Simulation summary

GGA-PBEsol gives ordered Mg0.75Zn0.25O [Pmmm, no. 47] (biaxially strained by +2.4% in the (001) plane) (remark: without LO-TO splitting) a highest zone-center phonon frequency of 552 cm-1.

GGA-PBEsol predicts that La6InAgZn4 [I4/mmm, no. 139] (under uniaxial strain of +2.4% in the [001] direction) (remark: without LO-TO splitting) has a highest zone-center phonon frequency of 136 cm-1.

r²SCAN predicts that iron tetraboride [Immm, no. 71] (remark: without LO-TO splitting) has a highest zone-center phonon frequency of 989 cm-1.

HSE predicts that Ag2InGaSe2Te2 [C2] (remark: without LO-TO splitting) has a highest zone-center phonon frequency of 227 cm-1.

r²SCAN gives ordered Cd0.75Zn0.25O [P-43m, no. 215] (biaxially strained by +0.5% in the (110) plane) (remark: without LO-TO splitting) a highest zone-center phonon frequency of 504 cm-1.

SevenNet-0 (machine-learned potential) gives Zr2GaSb3 [P-4m2, no. 115] (remark: without LO-TO splitting) a highest zone-center phonon frequency of 170 cm-1.

r²SCAN gives Ta3Pt4Cu [Pmmm, no. 47] (remark: without LO-TO splitting) a highest zone-center phonon frequency of 187 cm-1.

HSE gives Nb2TiSiC4 [P3m1] (remark: without LO-TO splitting) a highest zone-center phonon frequency of 734 cm-1.

MACE-MPA-0 (machine-learned potential) gives ScCdPd4 [F-43m, no. 216] (remark: without LO-TO splitting) a highest zone-center phonon frequency of 278 cm-1.

r²SCAN gives Ca5VO6 [C2/m, no. 12] (uniaxially strained by +2% along [010], zero transverse strain) (remark: not the ground state; without LO-TO splitting) a highest zone-center phonon frequency of 481 cm-1.

GGA-PBEsol gives trinickel silicide [I4/mmm, no. 139] (remark: without LO-TO splitting) a highest zone-center phonon frequency of 331 cm-1.

PET-OMat-S (machine-learned potential) predicts that Hg2Zn4S5Se [R3m, no. 160] (biaxially strained by -1% in the (0001) plane) (remark: without LO-TO splitting) has a highest zone-center phonon frequency of 322 cm-1.

MACE-MPA-0 (machine-learned potential) predicts that ZnPbF6 [R-3, no. 148] (under uniaxial strain of +3% in the [1-100] direction) (remark: without LO-TO splitting) has a highest zone-center phonon frequency of 499 cm-1.

r²SCAN gives W2GeP [P4mm, no. 99] (remark: without LO-TO splitting) a highest zone-center phonon frequency of 315 cm-1.

r²SCAN gives ordered LiInSe1.5Te0.5 [C2, no. 5] (remark: without LO-TO splitting) a highest zone-center phonon frequency of 336 cm-1.

HSE06+D3(BJ) predicts that LuSbI6 [C2, no. 5] (biaxially strained by -1% in the (001) plane) (remark: without LO-TO splitting) has a highest zone-center phonon frequency of 170 cm-1.

r²SCAN+D3(BJ) predicts that ScInTe3 [Cmc21] (remark: without LO-TO splitting) has a highest zone-center phonon frequency of 234 cm-1.

DFT-LDA gives RbKO [F-43m, no. 216] (remark: without LO-TO splitting) a highest zone-center phonon frequency of 219 cm-1.

r²SCAN+D3(BJ) gives MgSc2SiN4 [I-42m] (remark: without LO-TO splitting) a highest zone-center phonon frequency of 782 cm-1.

PET-OMAD-S (machine-learned potential) gives YIn2GaN4 [Pm, no. 6] (remark: without LO-TO splitting) a highest zone-center phonon frequency of 626 cm-1.

BEEF-vdW predicts that In4Al3As2Sb5 [R3m, no. 160] (under uniaxial strain of +3% in the [0001] direction) (remark: without LO-TO splitting) has a highest zone-center phonon frequency of 319 cm-1.

GGA-PBEsol predicts that ordered Hg0.5Zn0.5S [Pmc21, no. 26] (remark: without LO-TO splitting) has a highest zone-center phonon frequency of 325 cm-1.

MACE-MPA-0 (machine-learned potential) gives LuInB2O6 [R-3] (remark: without LO-TO splitting) a highest zone-center phonon frequency of 1168 cm-1.

PET-OMat-S+D3(BJ) (machine-learned potential) predicts that MgCd2SeSTe [Cm, no. 8] (biaxially strained by +1% in the (001) plane) (remark: without LO-TO splitting) has a highest zone-center phonon frequency of 336 cm-1.